Calculated properties

| Compound | Symmetry | System | Method | Remark | Result |
|---|---|---|---|---|---|
| Hg2SSe | Pmc2_1, No. 26 | - | PBEsol | - | mean atomic volume 27.2 Å3/atom |
| YSc2Al2Sb5 | R3m, No. 160 | - | MACE-MPA-0 (machine-learned potential) | - | E_f -0.50 eV/atom |
| Ta2Al3C4 | P6_3/mmc, No. 194 | biaxial ε∥ = +2%, (11-20) plane | MACE-MPA-0 (machine-learned potential) | - | mean atomic volume 11.6 Å3/atom |
| Sn3GeO8 | C2/m, No. 12 | - | LDA | - | conduction-band effective mass 0.16 m₀ |
| Cs2Nb2I3Br3 | Amm2, No. 38 | - | PBEsol | doubtful: it includes the strain energy of another functional's geometry | E_f -1.15 eV/atom |
| InAl6P2Sb5 | R3m, No. 160 | - | MACE-MPA-0 (machine-learned potential) | - | wavenumber of the lowest-lying optical phonon at the Brillouin zone centre (negative if imaginary) 25.39 cm⁻¹ |
| EuRh6Si4 | P-6m2, No. 187 | - | PBE+U | - | E_f -0.89 eV/atom |
| Ag2In | Pmm2, No. 25 | biaxial ε∥ = +2.4%, (100) plane | PBEsol | - | density of states N(E) averaged over approximately EF ± 0.4 eV 0.302 states/eV per atom |